Computed values

tetragonal barium metatitanate [P4mm], N atom occupying an O lattice site, Wyckoff position 2c at (0.5, 0, 0.52), growth conditions giving the defect its lowest formation energy by r2SCAN with HSE06 band edges (remark: By its imaginary polar vibration the perfect crystal would distort at 0 K, and these numbers are for the undistorted form) -> formation energy (charge +3, Fermi level at VBM) -1.77 eV, formation energy (charge +2, Fermi level at VBM) -0.61 eV, formation energy (charge 0, Fermi level at VBM) 2.05 eV, formation energy (charge -1, Fermi level at VBM) 3.52 eV
stannite-type copper magnesium tin sulfide, Al atom occupying a Mg lattice site, optimal growth conditions for forming the defect by r2SCAN with HSE06 band edges (remark: further charges may be stable) -> formation energy (charge +1, Fermi level at VBM) -0.32 eV
CdBeSe2 [Pna21], Be vacancy, in the growth that favours it most by r2SCAN with HSE06 band edges (remark: further charges may be stable) -> formation energy (charge 0, Fermi level at VBM) 1.79 eV, formation energy (charge -1, Fermi level at VBM) 2.46 eV, formation energy (charge -2, Fermi level at VBM) 3.70 eV
K2NiF4-type Ba<sub>2</sub>ZrO<sub>4</sub>, Ba vacancy, optimal growth conditions for forming the defect by r2SCAN with HSE06 band edges (remark: further charges may be stable) -> formation energy (charge +2, Fermi level at VBM) 3.68 eV, formation energy (charge 0, Fermi level at VBM) 4.40 eV, formation energy (charge -1, Fermi level at VBM) 4.56 eV, formation energy (charge -2, Fermi level at VBM) 5.62 eV
RbLiMoO4 [Cc], Ni on Li's site, in the growth that favours it most by r2SCAN with HSE06 band edges -> formation energy (charge +2, Fermi level at VBM) -3.42 eV, formation energy (charge +1, Fermi level at VBM) -2.50 eV, formation energy (charge 0, Fermi level at VBM) 1.20 eV, formation energy (charge -1, Fermi level at VBM) 6.47 eV
anorpiment (arsenious sulfide), As-on-S antisite defect, Wyckoff position 2i (0.5, 0.12, 0.76), at the chemical potential limit that most favours the defect by r2SCAN+rVV10 with HSE06 band edges -> formation energy (charge +1, Fermi level at VBM) 0.38 eV, formation energy (charge 0, Fermi level at VBM) 1.14 eV, formation energy (charge -1, Fermi level at VBM) 2.57 eV
lithium tantalum oxide Li<sub>5</sub>TaO<sub>5</sub> [C2/m], Ta-on-Li antisite defect, Wyckoff position 4i (0.29, 0, 0.15), at the chemical potential limit that most favours the defect by r2SCAN with HSE06 band edges -> formation energy (charge -2, Fermi level at VBM) 14.06 eV
WMoS4 [Cmm2], S vacancy, site 4e at 0 0.12 0.33, in the growth that favours it most by r2SCAN+rVV10 with HSE06 band edges -> formation energy (charge 0, Fermi level at VBM) 1.64 eV, formation energy (charge -1, Fermi level at VBM) 2.54 eV, formation energy (charge -2, Fermi level at VBM) 4.18 eV
Ca2ThSi8O20 [I422], La on Ca's site, in the growth that favours it most by r2SCAN with HSE06 band edges (remark: further charges may be stable) -> formation energy (charge +1, Fermi level at VBM) -4.02 eV, formation energy (charge -1, Fermi level at VBM) 8.80 eV
alpha-hexaboron monoxide, F atom occupying an O lattice site, optimal growth conditions for forming the defect by r2SCAN with HSE06 band edges -> formation energy (charge +1, Fermi level at VBM) 0.51 eV, formation energy (charge 0, Fermi level at VBM) 2.91 eV, formation energy (charge -1, Fermi level at VBM) 5.64 eV
H-type lanthanum pyrosilicate, C atom occupying an O lattice site, Wyckoff position 2i (0.3, 0.9, 0.98), at the chemical potential limit that most favours the defect by r2SCAN with HSE06 band edges (remark: further charges may be stable) -> formation energy (charge -2, Fermi level at VBM) 10.89 eV
Ga<sub>5</sub>P<sub>3</sub>Se<sub>3</sub> [Pmm2], Se vacancy, 1b position, fractional coordinates 0, 0.5, 0.26, optimal growth conditions for forming the defect by r2SCAN with HSE06 band edges -> formation energy (charge +2, Fermi level at VBM) 1.43 eV, formation energy (charge +1, Fermi level at VBM) 1.60 eV, formation energy (charge 0, Fermi level at VBM) 1.26 eV, formation energy (charge -1, Fermi level at VBM) 2.23 eV, formation energy (charge -2, Fermi level at VBM) 3.66 eV